Calculated properties

[MACE-MPA-0 (machine-learned potential)] Nb3Ti [Fm-3m, #225], (110) slab, 18.4 Å thick film: surface energy σ = 1.89 J/m²
[HSE06] AuCoBaP [P4/nmm, #129], (100) slab, 3.8 Å thick film (remark: doubtful: it includes the strain energy of another functional's geometry): surface energy σ = 0.91 J/m²
[PBEsol] MoV11 [Immm, #71], (001) slab, 12.6 Å thick film: surface energy σ = 2.80 J/m²
[PBEsol] RuSb [Pnma, #62], (010) slab, 5.7 Å thick film: surface energy σ = 1.77 J/m²
[PET-OMat-S (machine-learned potential)] CuCo6Ti5 [Immm, #71], (001) slab, 6.0 Å thick film: surface energy σ = 2.08 J/m²
[PBEsol] CrRu2 [Pnma], (100) surface, 5.1 Å film: surface energy σ = 3.21 J/m²
[HSE06] CoIrLa6 [R-3, #148], (10-10) slab, 5.9 Å thick film (remark: doubtful: it includes the strain energy of another functional's geometry): surface energy σ = 0.45 J/m²
[PET-MAD-S 1.6+D3(BJ) (machine-learned potential)] Ca5SrS6 [C2/m, #12], (010) slab, 12.1 Å thick film: surface energy σ = 1.22 J/m²